the reaction Mo(CH2CHCH2)Cp(CO)2* + H* → MoCp(CO)2* + CH3CHCH2* on Mo(110) precovered with 4.6 H per nm² (1.75 nm² cell) was studied in r2SCAN+rVV10//rev-vdW-DF2 (remark: the same calculation in rev-vdW-DF2 missed its lab check on clean surfaces' barriers; a bond is so stretched that an adsorbate may be little more than its pieces; an adsorbed state may be short-lived; a lower path, on which other bonds change too, may exist; the barrier may be too low, as DFT didn't follow the whole path; DFT didn't follow the whole path), where its Ea relative to separately adsorbed reactants equals 1.15 eV. Within r²SCAN, a Ga atom (bonded to 5 O; 3.81 Å from the defect) at an O vacancy with one H 4.0 Å away (charge -1; as H on metal; the missing O was bonded to 2 In and 2 Zn; the metals nearest to the vacant site are Ga at 1.6 Å, In at 1.6 Å, Zn at 2.1 Å, Ga at 3.2 Å and Zn at 3.4 Å) in amorphous indium gallium zinc oxide with an atomic ratio of In:Ga:Zn = 3:1:1 (remark: not checked against measurements; a learned potential made the glass; it may ionize in a larger cell; metals trap two of the electrons, and in HSE06 such forms are almost never as stable as charge +1; without the cell's charged background, about 0.2 eV higher per unit of positive charge; with the core hole its sign may differ) is found to have an initial-state Ga 1s core-level shift (CLS) from the mean Ga binding energy in the defect-free film of -0.17 eV and an initial-state chemical shift of the Ga 1s XPS binding energy from the same atom's defect-free value of 0.09 eV. Within HSE06-D3(BJ) on r2SCAN+rVV10 geometries, the AbC AcB antiparallel stacking of bilayer CdI2-type CaCl2 (site order: bottom to top, uppercase = anion) (remark: not checked against measurements) is found to have a potential step ΔV (upper minus lower vacuum) of -67.4 mV. Within GGA-PBEsol, cobalt on the Sc sublattice at the Σ5 (310)[001] symmetric tilt grain boundary in L1₂-ordered Al3Sc (0.95 at/nm² of solute) (remark: not checked against measurements) is found to have a segregation energy from the same sort of site in bulk Al3Sc (negative if bound) at the most stable site of -1.43 eV.